Computed values

Lu2Pb2O7 [C2/m] | r²SCAN+rVV10 | V/N: 16.4 Å³ per atom
ordered Ge0.5Si0.5S2 [I-4], +2.4% uniaxial strain along [110] | WC | V/N: 23.0 Å³ per atom
AlNi2Ti2Sb [R3m], +1.6% biaxial strain in the (0001) plane | PET-OMat-S (machine-learned potential) | V/N: 16.9 Å³ per atom
ordered CdS0.5Se0.5, 2D sheet | hybrid DFT (HSE06) | valence band maximum below the vacuum level: 5.40 eV
PbSi5Ge6 [C2] | DFT-PBE (remark: doubtful) | electron effective mass m*: 0.12 m0
IrRu2Nb [Fm-3m] | RPBE | E_f: 0.12 eV atom⁻¹
MoRu11 [Pmm2], +3% uniaxial strain along [100] | DFT-PBE | unit cell dimension a: 2.812 Å | b-axis length: 12.86 Å | lattice parameter c: 4.691 Å | density: 11.83 g/cm3 | ⟨d_NN⟩: 2.655 Å | shortest Ru–X distance (X in the first shell): 2.642 Å
Mo4SeTe7 [P3m1] | GLLB-SC | harmonic mean of the directional hole effective masses: 1.646 m0